- ordered Sc0.6In0.4N (C2/m), +1% uniaxial strain along [001], other dimensions held: MACE-MPA-0 (machine-learned potential) strain energy 1.176 meV/atom, axial stress under uniaxial loading (tensile positive) 3.102 GPa
- CNNbV (P3m1), +1.5% biaxial strain in the (11-20) plane: PET-OMat-S (machine-learned potential) strain energy 7.695 meV/atom, avg. in-plane stress (+ = tension) 8.079 GPa
- Zn6S5Te (Cm), -2% uniaxial strain along [100]: PET-OMAD-S (machine-learned potential) strain energy 2.137 meV/atom, axial stress under uniaxial loading (tensile positive) -1.653 GPa
- Pb6SeTe5 (P2/m), +1.5% shear strain between [100] and [001]: PET-MAD-S 1.6 (machine-learned potential) strain energy 0.866 meV/atom, shearing stress 0.542 GPa
- cubic BaO3Zr, +2% biaxial strain in the (110) plane, other dimensions held: AM05 strain energy 12.85 meV/atom, avg. in-plane stress (+ = tension) 6.822 GPa
- wurtzite GaAs (P63mc), -1.6% uniaxial strain along [1-100]: SevenNet-0 (machine-learned potential) strain energy 1.350 meV/atom, axial stress under uniaxial loading (tensile positive) -1.129 GPa
- Cd5S3Se3Zn (P3m1), -0.5% biaxial strain in the (0001) plane: PBE+D4 strain energy 0.333 meV/atom, avg. in-plane stress (+ = tension) -0.418 GPa
- rock-salt AgCl, +2% biaxial strain in the (001) plane: PET-OMat-S (machine-learned potential) strain energy 1.647 meV/atom, avg. in-plane stress (+ = tension) 0.564 GPa
- CdHgS3Zn (P3m1), -3.6% biaxial strain in the (0001) plane: Stillinger-Weber (force field) strain energy 26.59 meV/atom, avg. in-plane stress (+ = tension) -4.986 GPa
- Al5CuMoW (P4/mmm), -0.8% biaxial strain in the (001) plane: LDA strain energy 2.326 meV/atom, avg. in-plane stress (+ = tension) -3.375 GPa
- GaN4Sc2Y (C2/m), -3.6% uniaxial strain along [001], other dimensions held: GGA-PBEsol strain energy 20.10 meV/atom, axial stress under uniaxial loading (tensile positive) -16.13 GPa
- pre-perovskite PbTiO3 (I4/m), +0.75% biaxial strain in the (001) plane: PET-MAD-S 1.6 (machine-learned potential) strain energy 0.467 meV/atom, avg. in-plane stress (+ = tension) 0.672 GPa
- RuO4 (C2/c), -0.75% biaxial strain in the (100) plane: r²SCAN+D3(BJ) strain energy 0.420 meV/atom, avg. in-plane stress (+ = tension) -0.273 GPa
- MgO, +4.5% biaxial strain in the (111) plane: PET-OMat-S+D3(BJ) (machine-learned potential) strain energy 42.29 meV/atom, avg. in-plane stress (+ = tension) 15.05 GPa
- K2TaNbO6 (P4/mmm), +2.4% uniaxial strain along [001]: r²SCAN strain energy 8.782 meV/atom, axial stress under uniaxial loading (tensile positive) 8.872 GPa
- AgCuHgI4 (P222), +2.4% biaxial strain in the (100) plane, other dimensions held: GGA-PBE strain energy 3.655 meV/atom, avg. in-plane stress (+ = tension) 0.662 GPa
- B2MgO6Sr2 (C2/m), -1.5% biaxial strain in the (010) plane: GGA-PBE strain energy 3.799 meV/atom, avg. in-plane stress (+ = tension) -3.236 GPa
- Sb2SeTe2, sheet, +0.8% biaxial strain in its plane: GGA-PBEsol strain energy 0.888 meV/atom, avg. in-plane σ_2D (tension > 0) 0.636 N/m
- HfTiO4 (P2/c), -0.8% biaxial strain in the (001) plane: PET-OMat-S (machine-learned potential) strain energy 1.574 meV/atom, avg. in-plane stress (+ = tension) -2.817 GPa
- O4SiZr (I4_1/amd), +1.5% biaxial strain in the (100) plane, other dimensions held: PET-OMAD-S (machine-learned potential) strain energy 8.291 meV/atom, avg. in-plane stress (+ = tension) 7.807 GPa
- Ba2FeNbO6 (P4/mmm), +1.5% biaxial strain in the (001) plane, other dimensions held: MACE-MPA-0 (machine-learned potential) strain energy 6.474 meV/atom, avg. in-plane stress (+ = tension) 4.765 GPa
- Ba2ZrTe4 (I4/mmm), -2.4% biaxial strain in the (001) plane, other dimensions held: GGA-PBEsol strain energy 14.87 meV/atom, avg. in-plane stress (+ = tension) -2.716 GPa
- ordered PbSe0.75Te0.25 (C2/m), -0.75% biaxial strain in the (100) plane: GGA-PBEsol strain energy 0.735 meV/atom, avg. in-plane stress (+ = tension) -0.518 GPa
- InO4ScZn (R3m), -0.8% biaxial strain in the (11-20) plane: GGA-PBEsol strain energy 1.144 meV/atom, avg. in-plane stress (+ = tension) -1.610 GPa
- Sn2S3Se, sheet, +1.5% uniaxial strain along a shortest lattice vector: MACE-MPA-0 (machine-learned potential) strain energy 1.607 meV/atom, uniaxial membrane stress (negative in compression) 0.833 N/m
- Al3As6BGa2 (P3m1), +0.75% shear strain between [11-20] and [1-100]: MACE-MPA-0 (machine-learned potential) strain energy 0.121 meV/atom, shearing stress 0.230 GPa
- ordered CoGe0.5Si0.5 (P2_1), -1.6% biaxial strain in the (100) plane: GGA-PBEsol strain energy 6.828 meV/atom, avg. in-plane stress (+ = tension) -6.135 GPa
- AlGaO3 (R3c), +2% biaxial strain in the (11-20) plane, other dimensions held: MACE-MPA-0 (machine-learned potential) strain energy 11.07 meV/atom, avg. in-plane stress (+ = tension) 9.052 GPa
- ordered In0.75Ga0.25P (P-43m), -3% uniaxial strain along [111]: PET-MAD-S 1.6 (machine-learned potential) strain energy 8.126 meV/atom, axial stress under uniaxial loading (tensile positive) -3.522 GPa
- Ge4Ni7PdSi4 (Pm), +0.8% uniaxial strain along [001]: PET-MAD-S 1.6 (machine-learned potential) strain energy 0.336 meV/atom, axial stress under uniaxial loading (tensile positive) 0.992 GPa
- YScInN3 (Imm2), -2.4% biaxial strain in the (001) plane, other dimensions held: GGA-PBEsol strain energy 22.82 meV/atom, avg. in-plane stress (+ = tension) -12.12 GPa
- C2MoV (P4/mmm), +2.25% biaxial strain in the (110) plane, other dimensions held: PET-OMAD-S (machine-learned potential) strain energy 21.59 meV/atom, avg. in-plane stress (+ = tension) 15.07 GPa